Simulation summary

crystal & system & functional & remark & result \\
\hline
Pb in place of Ge or Si at the interface of Si0.75Ge0.25 on Si(110) & 1.19×10¹⁴ per cm² & HSE06 & the alloy is an ordered stand-in & segregation energy (from the interior of Si) -0.02 eV; segregation energy (from the interior of Si0.75Ge0.25) -0.03 eV; partition energy (inside Si0.75Ge0.25 less inside Si) 0.01 eV; shift of the band offsets (Si0.75Ge0.25 less Si) 0.00 eV \\
Pt(001) contact on GaN(0001) with N replaced by S at the interface & 1.42·10¹⁴ at./cm² & r2SCAN & the reference site may not be converged; a lone dopant may differ; an idealized interface; this method failed its lab check on Si and Ge & segregation energy (from the interior of GaN) -1.94 eV \\